DFT results

[Stillinger-Weber (force field)] CdHg2S8Zn5 (Pm, no. 6): compression modulus = 85 GPa
[LDA] SiTi, slab model of the (100) surface, ca. 10 Å thick, outermost silicon exchanged for aluminum: D(E) averaged from about 0.2 eV below to about 0.2 eV above E_F = 0.708 states/eV per atom
[PBEsol] PdNiSi2 (Pmc21), (010) surface, 17.5 Å film: E_vac − E_F = 4.38 eV
[PBEsol+D3(BJ)] AuRbS (100) (Cmcm, no. 63), 6.6 Å thick layer: E_surf = 0.49 J m⁻²